Calculated properties

Crystal; System; Theory; Absolute value of the imaginary frequency [cm^-1]; net Hirshfeld charge on the first reactant moiety [e]
the transition state of the gas-phase oxidative addition Ir(acac) + SiH2Cl2 → Ir(SiH2Cl)(acac)Cl; "singlet path; acac: acetylacetonate"; ωB97X-D3(BJ); 35; -0.15